Computed values

[DFT (PBE)] orthorhombic Zr₂VRu₃Si₃ in No. 38: magnetic moment = 0.14 μ_B/atom
[HSE06@PBE] K2TaNbO6 in P4/mmm, at 8 GPa: theoretical band gap E_g = 3.57 eV; vs expt.: KTa0.5Nb0.5O3 (alloy) at ambient pressure: band gap = 3.6 eV